At the r2SCAN level, an Al_Ga-N_O pair in IGZO (space group P2/m, #10) (Ga and Zn ordered in rows, charge +2, C1 but nearly Cs symmetry, local vibrational mode: the 4th highest of 4 found about its light atoms, mainly a stretch of Al-N) (remark: its lab check passed, but had no case like this; the defect has a further local mode, which wasn't calculated; may lie within the host's longitudinal optical band) shows a vibrational frequency in the harmonic approximation of 717 cm⁻¹ and a harmonic wavenumber after ¹⁴N → ¹⁵N isotopic substitution at the defect N atom of 711 cm⁻¹.